DFT results

r2SCAN run on chlorinated monoclinic-phase HfO₂(1̄11), 2.3 nm⁻² terminal Cl plus 6.9 nm⁻² bridging Cl, recoil ejection of HfCl from the surface, kick along the outward normal to the group HfCl as a whole with ligands that it shared with its neighbours, which has 6 Hf-O, 1 Hf-Cl and 1 Cl-Hf bonds to the surface and whose Hf lies 2.88 Å below the highest atom, 1.31 nm² cell at 0 K finished: mean Bader charge of the Cl bonded to it (before the kick) = -0.65 e, mean Bader charge of the Hf bonded to it (before the kick) = 2.54 e, mean Bader charge of the O bonded to it (before the kick) = -1.30 e